formula	symmetry	case	method	remark	result
CHCNC on Ru(10-15)	-	-	RPBE//rev-vdW-DF2	the same calculation in rev-vdW-DF2 missed its lab check	formation energy relative to CH<sub>4</sub>(g), NH<sub>3</sub>(g) and H<sub>2</sub>(g) 5.42 eV
gas-phase reaction GeMe3(vinyl) → GeHMe3 + C2H2	-	-	transition-state theory on ωB97M-V//PBE0-D3(BJ)	not checked against measurements	base-10 logarithm of the high-pressure limiting rate constant (in s⁻¹) at 200 °C -26.0; base-10 logarithm of the high-pressure limiting rate constant (in s⁻¹) at 300 °C -19.1; base-10 logarithm of the high-pressure limiting rate constant (in s⁻¹) at 400 °C -14.2
α-quartz SiO2(0001) with 9.7 geminal silanols per nm², after adsorbing 2.8 HF per nm²	-	1.44 nm² cell	r2SCAN+rVV10	from a provisional projection	⟨ICOHP⟩ of F–Si bonds, added F bound to 1 Si -8.97 eV; ICOBI_avg (F–Si) for added F with 1 F–Si bonds 0.66
wurtzite GaN	P63mc	Ga on N's site, charge -1, spin 1/2, about Cs symmetry, nucleus: Ga with 3 N at 1.97 to 1.98 Å and 1 Ga at 2.20 Å, 2.2 Å from the atom with the most spin	HSE06	-	⁶⁹Ga quadrupolar coupling constant C<sub>Q</sub> -28.0 MHz; asymmetry parameter η 0.25; spin density integrated over the atom's Voronoi cell 0.012 electrons; site-projected net spin of s character (PAW sphere) -0.002 electrons; d-projected spin magnetization within the atom's PAW sphere 0.005 electrons
amorphous Ga2O3	-	O atom (bonded to 3 Ga at 1.79 to 1.94 Å), defect-free, quenched sample 1	LAK on r2SCAN geometries	such values missed their lab check; a learned potential made the glass	C_Q (e²qQ/h) of ¹⁷O 4.60 MHz
β-Si<sub>3</sub>N<sub>4</sub>(0001) with 6.0 OH/nm² and 6.0 NH/nm²	-	reaction N-H* + HfI4 → N-HfI3* + HI, supercell area of 1.50 nm²	ωB97M-V//r2SCAN+rVV10	r2SCAN+rVV10 missed its lab check on barriers; includes a surface proton's move; other bonds change too; the saddle may be that of another motion; the slab has a lower form	E<sub>TS</sub> − E<sub>IS</sub>, with the adsorbed state as initial state (IS) 2.64 eV
amorphous oxide with a metal composition of In:Ga:Zn = 10:1:1	-	O atom (neighbours In at 2.07 Å (which has 5 O), In at 2.12 Å (5 O), In at 2.16 Å (5 O); 2.6 Å from the defect) at an O vacancy (charge +2; the missing O was bonded to 3 In and 1 Zn; nearest metals Zn at 2.3 Å, In at 2.3 Å, In at 2.4 Å, In at 2.7 Å and Zn at 3.1 Å), 1 eV broadening applied, energy calibrant: measured ZnO peak	r2SCAN with half a core hole	such values missed their lab check; a learned potential made the glass	oxygen K-edge XAS onset (0.25 Mb cross-section threshold) 530.40 eV; intensity-weighted mean energy of the O K-edge absorption (528–548 eV) 538.42 eV; O K-edge XANES peak energy (peak 1 of 2) 532.4 eV; O K-edge absorption peak energy (2nd of 2 peaks) 541.7 eV
OH-terminated amorphous InGaZnO<sub>4</sub> (6.9 OH nm⁻²)	-	surface Ga atom (bonded to 5 O; 1.8 Å below the surface's top heavy atom)	PBEsol ΔSCF on r2SCAN+rVV10 geometries	its lab check passed, but had no case like this; one small patch, and a learned potential made the glass; the surface is metastable, as it has a lower form	ΔE<sub>B</sub>(Ga 2p3/2) relative to the substrate line 0.55 eV